First-principles data

With r2SCAN+rVV10 shifted to the HSE06 gap, we obtain for PdLi2Br6 (P-31m) a calculated optical absorption onset relative to Eg of 0.18 eV, a direct-transition absorption onset at α = 10 × 10⁴ cm⁻¹ of 2.24 eV, a direct-transition absorption coefficient α(589 nm) of 0.00 per μm and a theoretical maximum power conversion efficiency of a 0.5 μm thick solar cell from direct absorption of 17.2 %.
With r2SCAN+rVV10 shifted to the HSE06 gap, we obtain for LaSr2NaS4 (P2/m) a calculated optical absorption onset relative to Eg of 0.81 eV, a direct-transition absorption onset at α = 10 × 10⁴ cm⁻¹ of 3.70 eV, a direct-transition absorption coefficient α(589 nm) of 0.00 per μm and a theoretical maximum power conversion efficiency of a 0.5 μm thick solar cell from direct absorption of 2.5 %.